Simulation summary

Formula	Space group	Functional	Result
Cr₂Ti₅O₁₃	P1̄	r²SCAN+U	Bader partial charge averaged over Cr sites 1.88 e; Bader partial charge averaged over Ti sites 2.41 e; Bader partial charge averaged over O sites -1.22 e
VCrSi₄	C2/m	r2SCAN	Bader partial charge averaged over V sites 0.85 e; Bader partial charge averaged over Cr sites 0.40 e; Bader partial charge averaged over Si sites -0.31 e
CrAl2	Pnma	r2SCAN	Bader partial charge averaged over Cr sites -0.15 e; Bader partial charge averaged over Al sites 0.08 e
KTa(AsO₄)₂	C2/m	r2SCAN	Bader partial charge averaged over K sites 0.91 e; Bader partial charge averaged over Ta sites 3.13 e; Bader partial charge averaged over As sites 2.86 e; Bader partial charge averaged over O sites -1.22 e